Q: What does GGA-PBE give for the (11-20) surface of Al2NP (R3m) (8.6 Å film)?
A: The ionization energy is 4.97 eV.

Task: estimate the revPBE+D3(BJ) result for Ba4Mg2In2Si3Ge (Fmm2) (remark: doubtful: it includes the strain energy of another functional's geometry).
Answer: formation energy -0.34 eV/atom

Q: What does GGA-PBEsol give for rhombohedral Cd3ZnTeSe3 (R3m, #160)?
A: The hole mass (harmonic mean over directions) is 0.169 m_e, the shear modulus (Hill average) is 15.52 GPa, the Young's modulus (Hill average) is 42.39 GPa, the highest zone-centre vibration of the computed cell is 203.2 cm⁻¹, the energy of mixing from Cd3ZnSe4 and Cd3ZnTe4 in the P-43m structure is 11.87 meV/atom and the Poisson's ratio (Hill average) is 0.366.

Task: estimate the r²SCAN result for the point defect F_O (site 2 of 4) in rhombohedral CaZn3O4 (calcium zinc oxide) (R3m, #160) (25% F).
Answer: lattice constant a 3.405 Å, lattice constant c 33.52 Å, mean distance from the doped site to its 4 nearest neighbours 2.167 Å and change in volume per atom 7.328 %

Q: What does GGA-PBE give for rhombohedral InAlO3 (indium aluminum oxide) (R-3c, #167)?
A: The density is 5.104 g/cm³, the mean distance to the nearest neighbour is 1.827 Å, the lattice constant a is 5.338 Å, the lattice constant c is 15.02 Å and the mean distance from Al to its 3 nearest neighbours is 1.736 Å.

Task: estimate the DFT-LDA result for monoclinic PbSi2Ge3 (Cm, #8).
Answer: density of states within about 0.4 eV of the Fermi level 0.104 states/eV per atom

Task: estimate the GGA-PBEsol result for rhombohedral intermetallic AgAl6 (R-3, #148).
Answer: lowest optical phonon at the zone centre (negative if imaginary) 100.2 cm⁻¹

Task: estimate the GGA-PBEsol result for the point defect Vac_Hf^0 (8-fold site) in tetragonal Hf2SnSiO8 (I-4m2, #119) (24-atom cell, from the pure elements).
Answer: formation energy 18.03 eV

Task: estimate the DFT-LDA result for WS2 (P63/mmc).
Answer: mean electron effective mass 0.48 m_e

Task: estimate the GGA-PBE result for the point defect B_Cd (site 1 of 4) in hexagonal CdS (cadmium sulfide) (P63mc, #186) (12.5% B).
Answer: mean distance from the doped site to its 4 nearest neighbours 2.470 Å and change in volume per atom -2.414 %

Task: estimate the PW91 result for an ultrathin sheet of Cr2BrCl5.
Answer: net magnetic moment 0.75 μB/atom

Task: estimate the HSE06@PBE result for the (10-10) surface of wurtzite AlP (P63mc) (6.7 Å film).
Answer: ionization energy 6.24 eV

Q: What does PBE+D3(BJ) give for a sheet of PdTa2S4Se2 (Cm) (2 layers) (remark: doubtful)?
A: The work function is 5.27 eV.

Task: estimate the GGA-PBEsol result for the (100) face of orthorhombic NiSi (nickel silicide) (Pmmn, #59) (10.4 Å film).
Answer: mean distance to the nearest neighbour 2.309 Å, distance between the film's outermost nuclei 8.827 Å and shortest distance between two atoms 2.241 Å

Q: What does DFT-LDA give for In substituting for Si in wurtzite SiGe (P63mc) (1 in 18) (remark: doubtful: it includes the strain energy of another functional's geometry)?
A: The substitution energy is 0.72 eV.

Q: What does DFT-LDA give for the point defect Bi_Sn (site 2 of 2) in orthorhombic Sn3GeO8 (Immm, #71) (1 in 6) (remark: doubtful)?
A: The net spin moment of the cell is 0.202 μB and the largest spin moment on one atom is 0.040 μB.